Simulation summary

crystal; symmetry; measured; functional; remark; calculated energy band gap [eV]
tetragonal Ag2 Cd1 Ge1 Te4; I-4; -; DFT-HSE06; -; 0.79
monoclinic Ag1 Al1 Cd1 Te3; Cc; -; DFT-HSE06; -; 1.62
cubic Sc2O3; -; band gap 5.7 eV; DFT-HSE06; -; 5.69
monoclinic B1 Se1; C2/m; -; HSE06+D3; -; 2.87
tetragonal Ba16 Hf3 O48 Sn1 Ti12; I4mm; -; DFT-HSE06; -; 3.68
orthorhombic Al1 Cu1 S4 Sn1; Imma; -; DFT-r2SCAN; -; 0.85
Mg5VO6; C2/m; -; DFT-HSE06; -; 3.31
tetragonal Be1 Cd1 S2; I-42d; -; r2SCAN+rVV10; -; 2.95
ZrCoP; Pnma; -; DFT-r2SCAN; -; 0.00
orthorhombic In1 Li1 Se1 Te1; I2_12_12_1; -; DFT-HSE06; -; 2.40
rhombohedral Mg3 O8 P2; R-3m; -; DFT-HSE06; -; 6.93
rhombohedral Bi1 Li1 Sn3 Te5; R3m; -; DFT-HSE06; without spin-orbit coupling; 0.45
orthorhombic K2 Se3 Sn1; Cmce; -; DD-r2SCANH with spin-orbit coupling; -; 2.89
chalcopyrite CuInS2; I-42d; band gap 1.5 eV (chalcopyrite, 298 K); DFT-HSE06; -; 1.19
low-temperature monoclinic BaBiO3; P2_1/c; -; DFT-HSE06; -; 0.70
Cu12Nb4Te15S; R3m; -; HSEsol; -; 1.49